Calculated properties

dhcp cobalt metal [P63/mmc, No. 194], (0001) slab, thickness t = 13.9 Å
functional: r2SCAN meta-GGA
magnetic moment: 1.78 μ_B/atom

trigonal Ni3Co3PdFe2 [P31m, No. 157]
functional: GGA-PBE
magnetic moment: 1.39 μ_B/atom

tetragonal AuNi [P4/mmm, No. 123], (110) slab, thickness t = 6.3 Å
functional: GGA-PBE
magnetic moment: 0.26 μ_B/atom

trigonal InSc2GdO6 [P-3m1, No. 164]
functional: B3LYP
magnetic moment: 0.70 μ_B/atom